{"compound": "anion-doped polar o-Hf0.5Zr0.5O2 with 3.12% of the anion sites occupied by N and 1.56% of the O sites vacant as charge compensation", "system": "(111) film at 0% biaxial strain, one quasi-random Hf16Zr16O61N2 cell", "method": "PBEsol", "remark": "not checked against measurements", "mean static dielectric constant at fixed strain": 24.1, "static dielectric constant perpendicular to the film plane at constant strain": 24.0, "⟨ε_∞⟩": 5.41, "long-axis (a) static dielectric constant, strain-clamped": 21.4, "static dielectric constant along b at fixed strain": 25.8, "static dielectric constant along the polar c axis at fixed strain": 25.1}
{"compound": "Ruddlesden-Popper Ba4Ti3O10", "system": "(001) film at +2% biaxial strain, space group Fmm2, the ideal Ruddlesden-Popper cell's axes a ≤ b, single domain at 0 K and fixed strain", "method": "PBEsol", "remark": "the same calculation in r2SCAN+rVV10 missed its lab check; the cell is polar, so this may be a frozen ferroelectric's response", "average static dielectric constant": 31.8, "out-of-plane static κ": 29.9, "static dielectric tensor component ε_aa": 32.8, "static permittivity in the b direction": 32.8, "static permittivity ε_c": 29.9}
{"compound": "CaTiO3 in the perovskite structure with 1 In and 1 F substituting for Ti and O, respectively, per 8 f.u.", "system": "lowest arrangement found, stress-free, space group P1, pseudocubic axes a ≤ b ≤ c, single domain at 0 K and fixed strain", "method": "LDA", "remark": "the same calculation in r2SCAN+rVV10 missed its lab check; functionals disagree on how polar it is; the cell is polar, so this may be a frozen ferroelectric's response; r2SCAN+rVV10 overestimates undoped CaTiO3's permittivity", "average static dielectric constant": 138, "static dielectric tensor component ε_aa": 99.0, "static permittivity in the b direction": 215, "static permittivity ε_c": 99.8}
{"compound": "tetragonal P42/nmc HfO2 with Al and Mo substituting 6.25% and 3.12% of the cations, respectively", "system": "stress-free, one quasi-random Hf29Al2MoO64 cell", "method": "r2SCAN", "remark": "the same calculation in r2SCAN+rVV10 missed its lab check; the tetragonal cell is distorted, and is tetragonal only on average; functionals disagree widely", "mean static dielectric constant at fixed strain": 25.1, "smallest principal component of the clamped static dielectric tensor": 16.9, "intermediate principal value of the clamped static dielectric tensor": 26.7, "maximum principal value of the clamped static dielectric tensor (constant strain)": 31.6}
{"compound": "vacancy-compensated C-doped tetragonal ZrO2 (P42/nmc), with C on 3.12% of anion sites and vacancies on 3.12% of O sites", "system": "stress-free, Zr32C2O60 cell", "method": "LDA", "remark": "the same calculation in r2SCAN+rVV10 missed its lab check", "mean static dielectric constant at fixed strain": 37.1, "smallest principal component of the clamped static dielectric tensor": 23.0, "intermediate principal value of the clamped static dielectric tensor": 42.2, "maximum principal value of the clamped static dielectric tensor (constant strain)": 46.1}
{"compound": "tetragonal P42/nmc ZrO2 with Zn and Mo substituting 6.25% and 6.25% of the cations, respectively", "system": "stress-free, one quasi-random Zr28Zn2Mo2O64 cell", "method": "r2SCAN", "remark": "the same calculation in r2SCAN+rVV10 missed its lab check; the tetragonal cell is distorted, and is tetragonal only on average; the cell is held, and may deform if free", "mean static dielectric constant at fixed strain": 39.5, "smallest principal component of the clamped static dielectric tensor": 21.0, "intermediate principal value of the clamped static dielectric tensor": 45.0, "maximum principal value of the clamped static dielectric tensor (constant strain)": 52.4}
{"compound": "Pca2₁ Hf0.75Zr0.25O2 with 12.5% Sc on cation sites, compensated by vacancies on 3.12% of O sites", "system": "stress-free, one quasi-random Hf21Zr7Sc4O62 cell", "method": "r²SCAN+rVV10", "mean static dielectric constant at fixed strain": 25.7, "long-axis (a) static dielectric constant, strain-clamped": 19.6, "static dielectric constant along b at fixed strain": 23.8, "static dielectric constant along the polar c axis at fixed strain": 33.6}
{"compound": "HfO2 with the monoclinic P21/c structure, Tb acceptors on 6.25% of the cation sublattice, O-site vacancies (1.56%) providing charge compensation", "system": "stress-free, one quasi-random Hf30Tb2O63 cell", "method": "r2SCAN", "mean static dielectric constant at fixed strain": 17.5, "smallest principal component of the clamped static dielectric tensor": 14.8, "intermediate principal value of the clamped static dielectric tensor": 18.0, "maximum principal value of the clamped static dielectric tensor (constant strain)": 19.6}
{"compound": "a (001) superlattice of perovskite SrTiO3 and LaScO3", "system": "1 and 1 cation planes in turn, stress-free, space group Pc, pseudocubic axes a ≤ b, single domain at 0 K and fixed strain", "method": "r²SCAN+rVV10 with PBEsol's Born charges and ε∞", "remark": "this method missed its lab check; the cell is polar, so this may be a frozen ferroelectric's response; omits the quantum motion that keeps real SrTiO3 non-polar", "average static dielectric constant": 45.5, "static dielectric constant perpendicular to the layers": 36.7, "static dielectric tensor component ε_aa": 50.0, "static permittivity in the b direction": 50.0, "static permittivity ε_c": 36.7}
{"compound": "Ca-alloyed rock-salt BaO containing 4 Ca in place of Ba per 16 formula units", "system": "one quasi-random cell, stress-free, space group P1, pseudocubic axes a ≤ b ≤ c, single domain at 0 K and fixed strain", "method": "r²SCAN+rVV10 with PBEsol's Born charges and ε∞", "remark": "this method missed its lab check; the cell is polar, so this may be a frozen ferroelectric's response", "average static dielectric constant": 47.1, "static dielectric tensor component ε_aa": 55.0, "static permittivity in the b direction": 51.1, "static permittivity ε_c": 35.1}
{"compound": "N,H-codoped tetragonal HfO2 (P42/nmc) with anion-site fractions of 1.56% N and 1.56% H", "system": "stress-free, Hf32O62NH cell", "method": "r²SCAN+rVV10", "remark": "this method missed its lab check; functionals disagree widely", "mean static dielectric constant at fixed strain": 78.1, "smallest principal component of the clamped static dielectric tensor": 17.4, "intermediate principal value of the clamped static dielectric tensor": 105.3, "maximum principal value of the clamped static dielectric tensor (constant strain)": 111.6}
{"compound": "selenium-substituted monoclinic Hf0.5Zr0.5O2, space group P21/c, with Se on 6.25% of anion sites", "system": "stress-free, one quasi-random Hf16Zr16O60Se4 cell", "method": "PBEsol", "mean static dielectric constant at fixed strain": 23.0, "smallest principal component of the clamped static dielectric tensor": 18.5, "intermediate principal value of the clamped static dielectric tensor": 25.0, "maximum principal value of the clamped static dielectric tensor (constant strain)": 25.6}
{"compound": "HfO2 (polar orthorhombic, No. 29) doped with Ca and W on 6.25% and 6.25% of the cation sites respectively", "system": "stress-free, one quasi-random Hf28Ca2W2O64 cell", "method": "r2SCAN", "mean static dielectric constant at fixed strain": 23.4, "long-axis (a) static dielectric constant, strain-clamped": 20.3, "static dielectric constant along b at fixed strain": 25.7, "static dielectric constant along the polar c axis at fixed strain": 24.1}
{"compound": "Gd,Si-codoped t-Hf0.5Zr0.5O2 (P42/nmc) with 6.25% Gd and 3.12% Si on the cation sublattice and 1.56% of O sites vacant for charge compensation", "system": "stress-free, one quasi-random Zr15Hf14Gd2SiO63 cell", "method": "HSE06", "remark": "the same calculation in r2SCAN+rVV10 missed its lab check", "mean static dielectric constant at fixed strain": 36.9, "smallest principal component of the clamped static dielectric tensor": 20.5, "intermediate principal value of the clamped static dielectric tensor": 41.8, "maximum principal value of the clamped static dielectric tensor (constant strain)": 48.5}
{"compound": "(Zr_Mg)_1(V_Mg)_1 in rock-salt MgO, 16-f.u. cell", "system": "lowest arrangement found, stress-free, space group I4/mmm, pseudocubic axes a ≤ b ≤ c, single domain at 0 K and fixed strain", "method": "r²SCAN+rVV10 with PBEsol's Born charges and ε∞", "remark": "this method missed its lab check; r2SCAN+rVV10 misses the rise in permittivity seen in real (Be,Mg)O films", "average static dielectric constant": 11.3, "static dielectric tensor component ε_aa": 11.2, "static permittivity in the b direction": 11.2, "static permittivity ε_c": 11.5}
{"compound": "Pca2₁ ZrO2 with 6.25% Ca on cation sites, compensated by vacancies on 3.12% of O sites", "system": "(001) film at 0% biaxial strain, one quasi-random Zr30Ca2O62 cell", "method": "r2SCAN", "remark": "not checked against measurements; the polar phase is strongly distorted", "mean static dielectric constant at fixed strain": 31.0, "static dielectric constant perpendicular to the film plane at constant strain": 39.1, "⟨ε_∞⟩": 4.90, "long-axis (a) static dielectric constant, strain-clamped": 23.5, "static dielectric constant along b at fixed strain": 30.4, "static dielectric constant along the polar c axis at fixed strain": 39.1}